DFT results

According to r2SCAN, tetragonal BiSn$_4$Ga$_2$Au$_4$Sb (P-42m) (remark: doubtful: it includes the strain energy of another functional's geometry) has an alloy formation enthalpy from the P-4m2 parent compounds Au$_2$GaSn$_2$Sb and Au$_2$GaSn$_2$Bi of -0.446 meV/atom.